Simulation summary

hydroxylated wurtzite ZnO(0001) (5.6 bridging OH/nm²), reaction MoCl5 → MoCl3* + Cl* + Cl* (in which further bonds part too), 1.08 nm² periodic slab model
functional: r2SCAN+rVV10
remark: not checked against measurements; other bonds change too; the polar slab has an unscreened field
reaction energy (from the separated reactants to the adsorbed products, with the surface annealed): -5.96 eV

clean (111) surface of copper, reaction Mn(EtCp)2 → Mn(EtCp)* + EtCp* (Mn(EtCp)2 = bis(ethylcyclopentadienyl)manganese), 0.88 nm² periodic slab model
functional: r2SCAN+rVV10
remark: not checked against measurements; the gas's spin state is unsure
reaction energy (from the separated reactants to the adsorbed products): -2.70 eV

clean (110) surface of molybdenum, reaction C2F3O* + H2 → C2HF3O + H* at a full inhibitor layer of CF3COOH (bound by CF3COOH → C2OF3* + O* + ½ H2; 3.9 per nm²), 1.54 nm² periodic slab model
functional: rev-vdW-DF2//r2SCAN+rVV10
remark: r2SCAN+rVV10 missed its lab check on layers' densities and losses
reaction energy (from the separated reactants to the adsorbed products): -0.53 eV
reaction energy (from the separated reactants to the separated products): 1.19 eV
desorption energy of the gaseous product: 1.72 eV

amorphous HfO2 with 6.7 F per nm², reaction HfCl4 → HfCl4* (between the inhibitors) at a full inhibitor layer of aniline (bound by aniline → aniline*; 3.3 per nm²), less one molecule per cell,, 1.19 nm² cell
functional: rev-vdW-DF2//r2SCAN+rVV10
remark: not checked against measurements; one patch of a glass that a learned potential made; the slab has a lower form
reaction energy (from the separated reactants to the adsorbed products): -1.50 eV

clean (111) surface of platinum, reaction Hf(NMe2)4 → C8H23HfN4* + H* (by C-H scission; Hf(NMe2)4 = tetrakis(dimethylamido)hafnium) at a full inhibitor layer of acetic acid (bound by AcOH → C2H3O2* + ½ H2; 7.2 per nm²), 1.67 nm² periodic slab model
functional: r2SCAN+rVV10
remark: not checked against measurements; a product has no bond to the surface, and might desorb; includes a rearrangement of the surface; the inhibitors move aside, over an unknown barrier
reaction energy (from the separated reactants to the adsorbed products): -1.02 eV

H-covered Si0.5Ge0.5(100)-(2×1) in which both atoms of every dimer carry one H each, reaction Ge-H* + MoO2Cl2 → Ge-(MoO2Cl2·H)*, 1.22 nm² periodic slab model
functional: r2SCAN+rVV10
remark: not checked against measurements; one random arrangement of the alloy
reaction energy (from the separated reactants to the adsorbed products): -0.15 eV

amorphous Al2O3 with 7.2 OH per nm², reaction O-[C3H9Si]* + MoO2(acac)2 → O-MoO(acac)2(O[C3H9Si])* (MoO2(acac)2 = bis(acetylacetonato)dioxomolybdenum) at a full inhibitor layer of (dimethylamino)trimethylsilane (bound by SiMe3(NMe2) + H* → SiC3H9* + C2H7N; 2.7 per nm²), less one molecule per cell,, 1.11 nm² cell
functional: r2SCAN+rVV10
remark: not checked against measurements; one patch of a glass that a learned potential made; the slab has a lower form
reaction energy (from the separated reactants to the adsorbed products): -1.12 eV

amorphous SiO2 with 4.1 OH per 100 Å² of surface, reaction [C7H5O2]* + Ru(tmm)(CO)3 → [C7H5O2]Ru(tmm)(CO)2* + CO (Ru(tmm)(CO)3 = tricarbonyl(trimethylenemethane)ruthenium) at a full inhibitor layer of benzoic acid (bound by PhCOOH + OH* → C7H5O2* + H2O; 3.4 per nm²), less one molecule per cell,, 1.45 nm² periodic slab model
functional: rev-vdW-DF2//r2SCAN+rVV10
remark: not checked against measurements; one patch of a glass that a learned potential made; the slab has a lower form
reaction energy (from the separated reactants to the adsorbed products): 0.60 eV
reaction energy (from the separated reactants to the separated products): 0.72 eV

amorphous WO3 with 4.1 OH per nm² (a model of tungsten's native oxide), carrying the product of O-H* + Ru(dmpd)2 → O-Ru(dmpd)* + Hdmpd, reaction Ru(dmpd)* + H2 → RuH(dmpd)* + H* (with that H on an atom that held the fragment), 1.46 nm² periodic slab model
functional: HSE06-D3(BJ)//r2SCAN+rVV10
remark: not checked against measurements; its electronic state is in doubt; one patch of a glass that a learned potential made; the path was followed in a higher electronic state; the precursor's own reaction is doubtful
reaction energy (from the separated reactants to the adsorbed products, with the surface annealed): 0.50 eV

bare TiN(100), reaction C8H18O3P* + H2 → OctPO3H2 + H* at a full inhibitor layer of octylphosphonic acid (bound by OctPO3H2 → PC8H18O3* + ½ H2; 5.0 per nm²), 1.78 nm² cell
functional: optB88-vdW//r2SCAN+rVV10
remark: r2SCAN+rVV10 missed its lab check on layers' densities and losses
reaction energy (from the separated reactants to the adsorbed products): 1.29 eV
reaction energy (from the separated reactants to the separated products): 4.82 eV
desorption energy of the gaseous product: 3.53 eV

clean (0001) surface of ruthenium, reaction Ru(EtCp)2 → C14H17Ru* + H* (by C-H scission; Ru(EtCp)2 = bis(ethylcyclopentadienyl)ruthenium) at a full inhibitor layer of (tert-butyl)(dimethylamino)dimethylsilane (bound by SiMe2(tBu)(NMe2) → SiC8H20N* + ½ H2; 1.9 per nm²), 1.57 nm² periodic slab model
functional: r2SCAN+rVV10
remark: not checked against measurements; the inhibitors move aside, over an unknown barrier
reaction energy (from the separated reactants to the adsorbed products): 0.35 eV

clean (110) surface of tungsten, reaction MoCl5 → MoCl4* + Cl* at a full inhibitor layer of pinacolborane (bound by HBpin → BC6H12O2* + ½ H2; 2.7 per nm²), 1.48 nm² periodic slab model
functional: r2SCAN+rVV10
remark: not checked against measurements; the inhibitors move aside, over an unknown barrier
reaction energy (from the separated reactants to the adsorbed products): -3.81 eV

β-Si3N4(0001) with 6.0 OH and 6.0 NH per nm², carrying the product of O-H* + Ru(cymene)(chd) → O-Ru(cymene)(chd·H)*, reaction Ru(cymene)(chd·H)* + H2 → RuH(cymene)* + chd·H2, 1.50 nm² periodic slab model
functional: ωB97M-V//r2SCAN+rVV10
remark: not checked against measurements; the slab has a lower form
reaction energy (from the separated reactants to the adsorbed products): -0.41 eV
reaction energy (from the separated reactants to the separated products): 0.12 eV
reaction energy (from the separated reactants to the separated products, with the surface annealed): 0.01 eV
desorption energy of the gaseous product: 0.53 eV

clean (0001) surface of cobalt, reaction Ru(PhEt)(Et-chd) → Ru(Et-chd)* + PhEt* (Ru(PhEt)(Et-chd) = (1-ethyl-1,4-cyclohexadiene)(ethylbenzene)ruthenium), 1.47 nm² periodic slab model
functional: optB88-vdW//r2SCAN+rVV10
remark: not checked against measurements
reaction energy (from the separated reactants to the adsorbed products): -2.52 eV

amorphous MoO3 with 4.1 OH/nm² (model of the native oxide on Mo), reaction MoCl5 → MoCl4* + Cl* at a full inhibitor layer of bis(dimethylamino)dimethylsilane (bound by SiMe2(NMe2)2 + H* → SiC4H12N* + C2H7N; 2.0 per nm²), less one molecule per cell,, 1.46 nm² periodic slab model
functional: HSE06-D3(BJ)//r2SCAN+rVV10
remark: not checked against measurements; a surface atom is drawn up, over an unknown barrier; its electronic state is in doubt; one patch of a glass that a learned potential made; the reference layer relaxed to a lower form
reaction energy (from the separated reactants to the adsorbed products): -0.91 eV

Si(100)-(2×1), with one H on each dimer atom, carrying the product of Ru(dmbd)(CO)3 → Ru(dmbd)(CO)2* + CO, reaction Ru(dmbd)(CO)2* + H2 → RuH(CO)2(dmbd·H)* (and then RuC8H12O2 leaves to the gas), 1.18 nm² cell
functional: optB88-vdW//r2SCAN+rVV10
remark: not checked against measurements
reaction energy (from the separated reactants to the adsorbed products): 0.18 eV
reaction energy (from the separated reactants to the separated products): 0.73 eV
desorption energy of the gaseous product: 0.55 eV